Crystal & Space group & Case & Functional & Remark & Computed band gap [eV] \\
\hline
NiIn2S4 & Fd-3m & - & DFT (PBEsol) & - & 0.00 \\
GeSb2Se4 & - & two-dimensional structure, uniaxially strained in-plane by -2%, normal to a shortest lattice vector & rev-vdW-DF2 & doubtful: the gap is so narrow that the bands may be crossed or inverted & 0.11 \\
rhombohedral ordered ZnS0.5Se0.5 & R3m, No. 160 & - & HSE06@PBE & - & 2.52 \\
monoclinic ZrSnGe2Si2N8 & Pm, No. 6 & ε_biax = +3% in the (010) plane, all other strains zero & DFT (r2SCAN) & - & 1.72 \\